DFT results

Diffusion of interstitial Co in Nb4N3 (space group I4/mmm) was studied in PBEsol on r2SCAN geometries (remark: not checked against measurements), where its 3D migration barrier equals 3.88 eV and its formation energy of the highest transition state for Co migration, referenced to bulk Co equals 6.12 eV.
Diffusion of interstitial W in NbN (niobium(III) nitride) (space group P-6m2) was studied in HSE06 on r2SCAN geometries (remark: not checked against measurements; a lower path may be missing; a hybrid on so coarse a k-mesh is unreliable in a metal), where its migration energy along [001] equals 2.69 eV.